Sc2MnOs2Sn [No. 164]
functional: GGA-PBEsol
density of states within about 0.2 eV of the Fermi level: 0.457 states/eV per atom
spin polarisation near the Fermi level: -47.48 %
shear modulus (Hill average): 76.55 GPa
Young's modulus (Hill average): 198.3 GPa
elastic constant C11: 279.5 GPa
elastic constant C12: 114.0 GPa

Pt5Al [No. 123]
functional: LAK
formation energy: -0.4 eV/atom

NaMg2AlS4 [No. 121]
functional: PBEsol+D3(BJ)
calculated smallest direct gap: 3.321 eV

AuGaSn [No. 216]
functional: SevenNet-l3i5 (machine-learned potential)
volume: 23 Å³/atom